{"compound": "cubic tin dioxide", "space_group": "Pa3̄", "system": "Pb substitutional on Sn (Pb(Sn)), site fraction 1/8", "method": "r2SCAN+rVV10", "calculated largest Eg near the Fermi energy [eV]": 1.099, "calculated electronic gap between occupied and empty levels [eV]": 1.099, "experimental value": "undoped SnO2 (rutile, P42/mnm): band gap 3.7 eV (0 K)"}
{"compound": "In3Al3PSb5", "space_group": "P3m1", "system": "neutral P-on-Al antisite (site 2 of 3), 36-atom cell, from the pure elements", "method": "MS-B86bl", "formation energy E_f [eV]": 1.9}
{"compound": "AsP₃", "system": "Se substitutional on As (Se(As)) in a sheet, site fraction 1/12", "method": "PBEsol", "remark": "doubtful", "E_vac − E_CBM [eV]": 4.6}
{"compound": "BaIr₂Sn₂", "space_group": "Fddd", "method": "PBEsol", "remark": "without LO-TO splitting", "highest Γ-point phonon frequency [1/cm]": 231}
{"compound": "CaAu10Ag2", "space_group": "P-1", "system": "Zn substituting for Ag, 1 in 4", "method": "PBEsol", "near-Fermi-level density of states (DOS, window half-width ≈ 0.4 eV) [states/eV per atom]": 0.278}
{"compound": "CsTe₄", "space_group": "P2₁/c", "system": "Sb substitutional on Te (Sb(Te)) (site 3 of 4), site fraction 1/32", "method": "HSE06", "calculated largest Eg near the Fermi energy [eV]": 0.790, "calculated electronic gap between occupied and empty levels [eV]": 0.000}
{"compound": "HfRhGe", "space_group": "P31m", "system": "neutral Rh on the Hf site (Rh(Hf)), 27 atoms per supercell", "method": "r2SCAN", "mean outward displacement of first-shell atoms from the defect site [angstrom]": -0.029, "largest displacement magnitude among host-lattice atoms [angstrom]": 0.270}
{"compound": "Pb₃Sn₂SeTe₄", "space_group": "I4/mmm", "system": "(100) facet, 4.5 Å thin film", "method": "r2SCAN+SOC", "remark": "doubtful: it includes the strain energy of another functional's geometry", "γ_surf [J/m2]": 0.2}
{"compound": "Pb₆Te₃SeS₂", "space_group": "Pmmm", "method": "HSE06", "density [g/cm³]": 7.869, "average nearest-neighbor distance ⟨dNN⟩ [angstrom]": 3.084, "lattice parameter a [angstrom]": 4.420, "b-axis lattice constant [angstrom]": 6.337, "cell length c [angstrom]": 13.33, "average distance from Se to its 6 nearest neighbors [angstrom]": 3.077}
{"compound": "Sc₂Rh₆B", "space_group": "Fm3̄m", "system": "(111) facet, 13.7 Å thin film", "method": "r2SCAN+SOC", "work function φ [eV]": 4.6}
{"compound": "HfAuAl", "space_group": "P6₃/mmc", "system": "(112̄0) facet, 6.7 Å thin film", "method": "PBEsol", "work function φ [eV]": 4.7}
{"compound": "CdSn2O2Br2", "system": "N substituting for O in a sheet, 10% N", "method": "PBEsol", "E_vac − E_VBM [eV]": 5.7}
{"compound": "PrVO₃", "space_group": "Pm3̄m", "method": "MS-PBEl", "total magnetic moment per atom [μB/atom]": 0.8}
{"compound": "TaNb₁₀", "space_group": "C2/m", "system": "(100) facet, 16.2 Å thin film", "method": "r2SCAN+SOC", "calculated band-gap energy [eV]": 0.0}
{"compound": "Hf₄Fe", "space_group": "I4/m", "method": "LDA", "total magnetic moment per atom [μB/atom]": 0.0}
{"compound": "WAs₂ (tungsten diarsenide)", "space_group": "C2/m", "system": "Sn substitutional on W (Sn(W)), x_Sn = 25%", "method": "HSE03", "near-Fermi-level density of states (DOS, window half-width ≈ 0.4 eV) [states/eV per atom]": 0.294}